Crystal  Case  Functional  Sc effective coordination number  d_mean(Sc), bond length [Å]  Zr effective coordination number  d_mean(Zr), bond length [Å]  O effective coordination number  d_mean(O), bond length [Å]
t-phase ZrO₂ (P42/nmc) with 6.25% Sc (cation-site basis) and 1.56% compensating O vacancies (O-site basis)  εxx = εyy = +1% referred to the polar phase's (111) plane, this phase's own lowest-energy orientation, one SQS realization, Zr₃₀Sc₂O₆₃  r²SCAN+rVV10  5.7  2.124  6.6  2.154  3.3  2.152